Simulation summary

According to ωB97M(2) with measured sublimation enthalpies, the reaction W(C6H6)2(g) + 12/17 (CH3)3CNH2(g) → W(s) + 42/17 chd(g) + 6/17 N2(g) (chd: 1,3-cyclohexadiene) (remark: the same calculation in ωB97M-V missed its lab check) has a reaction enthalpy at 298 K of 0.33 eV.
According to r2SCAN, a Zr(Al)-N(O) pair in alpha-aluminum oxide (R-3c) (charge -1, C1 symmetry, atom: the defect's N, with 3 Al and 1 Zr as neighbours) has a largest eigenvalue of the on-site force-constant matrix (all other atoms held fixed) of 35.5 eV/Å², an intermediate principal value of the onsite force-constant tensor Φii (all other atoms clamped) of 27.1 eV/Å² and a self-force constant along the softest principal axis with the rest of the lattice frozen of 15.3 eV/Å².
At the ωB97M-V/SMD//B3LYP-D4 level, neutral In–As bond hydrolysis in In(OH)2(H2O)–AsH2 (InAs cluster model) in water (6 extra explicit H2O, pure water, hydrolysis reaction) (remark: this method missed its lab check; the change with temperature is unreliable; the metal has fewer neighbors than in many solids, so may react far more easily than its film; the metal may hold too few waters; ωB97M-V's barriers on metals are below measured ones) shows a Δ‡G at 80 °C (greatest increase from the reactants or any preceding local minimum) of 106.2 kJ mol⁻¹, a per-bond log10 TST rate (rate in s⁻¹) in water alone at T = 80 °C of -2.8, a Δ‡G at 160 °C (greatest increase from the reactants or any preceding local minimum) of 118.1 kJ mol⁻¹ and a per-bond log10 TST rate (rate in s⁻¹) in water alone at T = 160 °C of -1.3.
According to rev-vdW-DF2, the reaction Ru(CH3)Cp(CO)2* → RuCp(CO)2* + CH3* on Ru(0001) precovered with 6.3 CH3 per nm² (simulation cell of 1.59 nm² in the surface plane) (remark: the layer rearranges into a higher form than its reference, and a lower one may exist; the search may have missed a lower arrangement of the layer) has a transition-state Ru–C bond length for the bond being broken of 2.52 Å, a rigid-slab imaginary frequency at the first-order saddle point, given as a positive number of 434 1/cm, a net QTAIM charge on the adsorbate in the transition state of -1.15 e and a ZPE(TS) − ZPE(reactant state) of -0.06 eV.
According to one-shot HSE06 on r²SCAN+rVV10 orbitals and geometries, a substrate-free Hf0.5Zr0.5O2 film 6 cation layers thick, cut parallel to the (-111) plane of the monoclinic P21/c crystal (Be-doped on Hf sites, 1 Be and 1 O vacancy per 44 Å² cell, Hf and Zr alternating by plane, bare, dopants in the second cation layer) (remark: not checked against measurements; includes a move of the O vacancy to the surface; the k-mesh can miss a band edge) has an ionisation energy I for the face near the dopant sites of 7.28 eV, an ionization potential on the side away from the dopants of 7.57 eV, a depth of the conduction band minimum below the vacuum level of the face near the dopants of 2.10 eV, an electron affinity χ on the far side of the film of 2.39 eV and a calculated Eg (counting any surface states) of 5.2 eV.
According to rev-vdW-DF2, cyclo[CCH(O)CH2CH2CHCHCH2CH2]_ad + O_ad → cyclo[CCH(O)CH2CH2CCHCH2CH2]_ad + OH_ad on the (100) surface of Ir (remark: this method missed its lab check) has a reaction barrier referenced to the separately adsorbed reactants of 1.26 eV.
At the RPBE level, a Va(Ge)-C(Ge) pair in Ge (germanium) (experimental lattice constants, q = -2, C_3v point group) shows a mean bond length d_C–Ge from the defect C to its 3 nearest Ge atoms (64-atom host supercell, 1×1×1 k-mesh) of 1.984 Å.
At the harmonic transition-state theory on r²SCAN+rVV10//rev-vdW-DF2 level, the reaction Si3H8* → SiH3SiHSiH3* + H* on Si-terminated PtSi(011) (axes b < a < c) precovered with 15.8 Si per nm² (1.58 nm² cell) (remark: the same calculation in rev-vdW-DF2 missed its lab check on clean surfaces' barriers; the surface itself rearranges; the layer rearranges into a lower form than its reference; an adsorbed state may be short-lived; the search may have missed a lower arrangement of the layer) shows a log10 of the reverse reaction rate per site in s⁻¹ at unit coverages and 300 °C of -4.2.